Computed values

Calculations on tetragonal Sn4AlPd3Sr2 (P-4m2, No. 115) with r2SCAN meta-GGA yield a wavelength at the reflectance minimum of 510 nm and a reflectance R(λ_dip) of 41 %. Calculations on trigonal Nb2HfC3 (P-3m1, No. 164) with r2SCAN meta-GGA yield a wavelength at the reflectance minimum of 520 nm and a reflectance R(λ_dip) of 31 %. With r2SCAN meta-GGA, we obtain for rhombohedral FeMn3Ti2 (R-3m, No. 166) a wavelength at the reflectance minimum of 400 nm and a reflectance R(λ_dip) of 47 %. With r²SCAN+rVV10, we obtain for CuSe (Cmcm) a wavelength at the reflectance minimum of 660 nm and a reflectance R(λ_dip) of 33 %.